DFT results

[DD-RSH-CAM with spin-orbit coupling] chalcopyrite CuBSe₂: theoretical band gap = 2.59 eV
[r²SCAN] Zr4GeC3 (space group P63/mmc): formation energy = -0.98 eV per atom